Simulation summary

ZnCd2Se2Te [P3m1] by HSE06@PBE => calculated minimum direct band gap 1.311 eV
rock-salt yttrium nitride by revPBE => calculated E_gap 0.19 eV [lab value: band gap 1.5 eV]
AuO2 [I41/amd], (001) surface, 4.7 Å film by DFT (PBEsol) => average nearest-neighbor distance ⟨d_NN⟩ 2.112 Å, film thickness t from the outermost nuclear positions 3.385 Å, minimum distance between any two atoms 2.106 Å
Hf3ZrO8 [I-42m], Si substituting for Hf (site 2 of 2), 8.33% Si by DFT (PBEsol) => calculated largest E_g near the Fermi energy 4.097 eV, calculated E_LUMO − E_HOMO 4.097 eV
HfZrS3Te [P3m1, no. 156], Ta atom occupying a Hf lattice site, 1-in-4 replacement by r2SCAN+D3(BJ) => substitution energy 2.63 eV
(11-20) wurtzite zinc selenide surface, 6.0 Å thick by DFT (r2SCAN) => calculated E_gap 2.81 eV [lab value: bulk ZnSe (wurtzite, P63mc): band gap 2.8 eV]
Al2InGa2P3As2 [Cm, no. 8] by PET-OMat-S (machine-learned potential) => average volume per atom 22.9 Å3/atom
MgMnMo2N4 [P-3m1] by DFT (r2SCAN) => density of states N(E) averaged over approximately E_F ± 0.2 eV 0.248 states/eV per atom, spin polarisation near the Fermi level -22.03 %, maximum atom-resolved spin moment 2.701 Bohr magnetons
RuCo2PtAl4 intermetallic [Cmmm, no. 65], neutral Al-on-Pt antisite, -1.5% biaxial strain in the (001) plane ({100} in the parent tetragonal cell), 32-atom supercell, referenced to the pure elements by DFT (PBEsol) => defect formation energy 2.03 eV
lanthanum copper germanide LaCu2Ge2 [I4/mmm, no. 139], neutral Ge-site vacancy, supercell of 25 atoms by DFT (r2SCAN) => density of states N(E) averaged over approximately E_F ± 0.4 eV 0.337 states/eV per atom
(11-20) Zr2InC MAX phase surface, 5.0 Å thick by DFT (LDA) => workfunction 3.85 eV
GeSb2SeTe3 [R3m, no. 160], two-dimensional structure, 1L nanosheet by hybrid DFT (HSE06) (remark: doubtful) => electron affinity 5.02 eV
Ta2AsP, (11-20)-oriented film, ~10 Å thick, outermost As replaced by Sb by DFT (PBEsol) (remark: doubtful: the gap is so narrow that the bands may be crossed or inverted) => calculated minimum direct band gap 0.098 eV
Si3C2Sn [P1, no. 1] by DFT (PBE) => density of states N(E) averaged over approximately E_F ± 0.4 eV 0.112 states/eV per atom
hafnium vanadium oxide HfVO4 [I41md, no. 109], (110) surface, 9.5 Å thick by DFT (PBE) (remark: doubtful) => density of states N(E) averaged over approximately E_F ± 0.2 eV 0.190 states/eV per atom, spin polarisation near the Fermi level 99.95 %
InGaPAs [R3m, no. 160] by DFT (PBEsol) => ΔE_f -0.22 eV atom⁻¹